Calculated properties

Within AM05, HfZrN2 (P3m1) is found to have a configurational energy relative to the ordered P6̄m2 structure containing 17% unlike pairs of -0.800 meV atom⁻¹.